Simulation summary

monoclinic (P21/c) Hf0.5Zr0.5O2 with Ti on 6.25% of the cation sites, clamped to the polar phase's (111) plane at +2% biaxial strain, in its own lowest orientation, one quasi-random Hf15Zr15Ti2O64 cell
functional: r2SCAN+rVV10
effective coordination of Ti atoms: 6.1
mean bond distance of Ti to its bonded neighbours: 2.025 Å
effective coordination of Hf atoms: 6.7
mean bond distance of Hf to its bonded neighbours: 2.125 Å
effective coordination of Zr atoms: 6.7
mean bond distance of Zr to its bonded neighbours: 2.136 Å